Simulation summary

[r²SCAN] BaAgScS3 in P21/m: Ag a-axis RMS displacement at 298 K = 0.167 Å, b-axis RMS displacement of Ag at 298 K = 0.133 Å, 298 K rms displacement ⟨u_c²⟩^(1/2) of silver atoms = 0.113 Å, Ba a-axis RMS displacement at 298 K = 0.111 Å, b-axis RMS displacement of Ba at 298 K = 0.088 Å, 298 K rms displacement ⟨u_c²⟩^(1/2) of barium atoms = 0.109 Å
[r²SCAN] Ga3O3(AsO4) in R3m: 298 K rms displacement ⟨u_c²⟩^(1/2) of gallium atoms = 0.066 Å, √⟨u_⊥c²⟩ of Ga at 298 K = 0.070 Å, 298 K rms displacement ⟨u_c²⟩^(1/2) of arsenic atoms = 0.055 Å, √⟨u_⊥c²⟩ of As at 298 K = 0.075 Å, 298 K rms displacement ⟨u_c²⟩^(1/2) of oxygen atoms = 0.090 Å, √⟨u_⊥c²⟩ of O at 298 K = 0.102 Å
[r²SCAN] YAuIn in P-62m, hexagonal: 298 K rms displacement ⟨u_c²⟩^(1/2) of yttrium atoms = 0.085 Å, √⟨u_⊥c²⟩ of Y at 298 K = 0.088 Å, 298 K rms displacement ⟨u_c²⟩^(1/2) of gold atoms = 0.108 Å, √⟨u_⊥c²⟩ of Au at 298 K = 0.087 Å, 298 K rms displacement ⟨u_c²⟩^(1/2) of indium atoms = 0.099 Å, √⟨u_⊥c²⟩ of In at 298 K = 0.085 Å
[r²SCAN] ordered In0.5Al0.5P in I-42d, tetragonal: 298 K rms displacement ⟨u_c²⟩^(1/2) of indium atoms = 0.094 Å, √⟨u_⊥c²⟩ of In at 298 K = 0.093 Å, 298 K rms displacement ⟨u_c²⟩^(1/2) of aluminum atoms = 0.086 Å, √⟨u_⊥c²⟩ of Al at 298 K = 0.088 Å, 298 K rms displacement ⟨u_c²⟩^(1/2) of phosphorus atoms = 0.085 Å, √⟨u_⊥c²⟩ of P at 298 K = 0.085 Å
[r²SCAN] HfTi2Pt4Sb4 in I-42m, tetragonal: 298 K rms displacement ⟨u_c²⟩^(1/2) of antimony atoms = 0.071 Å, √⟨u_⊥c²⟩ of Sb at 298 K = 0.072 Å
[r2SCAN+rVV10] Cs2SnSe3 in C2/m, monoclinic: Se a-axis RMS displacement at 298 K = 0.207 Å, b-axis RMS displacement of Se at 298 K = 0.194 Å, 298 K rms displacement ⟨u_c²⟩^(1/2) of selenium atoms = 0.179 Å
[r²SCAN] NiAs-type CrSe: 298 K rms displacement ⟨u_c²⟩^(1/2) of chromium atoms = 0.091 Å, √⟨u_⊥c²⟩ of Cr at 298 K = 0.105 Å, 298 K rms displacement ⟨u_c²⟩^(1/2) of selenium atoms = 0.104 Å, √⟨u_⊥c²⟩ of Se at 298 K = 0.092 Å
[r2SCAN+rVV10] Ba4BiAsO in I4mm, tetragonal: 298 K rms displacement ⟨u_c²⟩^(1/2) of oxygen atoms = 0.127 Å, √⟨u_⊥c²⟩ of O at 298 K = 0.104 Å
[r2SCAN+U] La2ZnCoO6 in R-3, rhombohedral: 298 K rms displacement ⟨u_c²⟩^(1/2) of oxygen atoms = 0.100 Å, √⟨u_⊥c²⟩ of O at 298 K = 0.089 Å
[r²SCAN] CaTaAsO6 in P-31c, trigonal: 298 K rms displacement ⟨u_c²⟩^(1/2) of oxygen atoms = 0.087 Å, √⟨u_⊥c²⟩ of O at 298 K = 0.081 Å
[r²SCAN] Pu(BH4)2 in R-3m, rhombohedral: 298 K rms displacement ⟨u_c²⟩^(1/2) of plutonium atoms = 0.098 Å, √⟨u_⊥c²⟩ of Pu at 298 K = 0.115 Å, 298 K rms displacement ⟨u_c²⟩^(1/2) of boron atoms = 0.099 Å, √⟨u_⊥c²⟩ of B at 298 K = 0.118 Å, 298 K rms displacement ⟨u_c²⟩^(1/2) of hydrogen atoms = 0.176 Å, √⟨u_⊥c²⟩ of H at 298 K = 0.178 Å
[r2SCAN+rVV10] Cu2HgSnTe3S in Cm, monoclinic: Cu a-axis RMS displacement at 298 K = 0.144 Å, b-axis RMS displacement of Cu at 298 K = 0.138 Å, 298 K rms displacement ⟨u_c²⟩^(1/2) of copper atoms = 0.147 Å, Hg a-axis RMS displacement at 298 K = 0.173 Å, b-axis RMS displacement of Hg at 298 K = 0.152 Å, 298 K rms displacement ⟨u_c²⟩^(1/2) of mercury atoms = 0.153 Å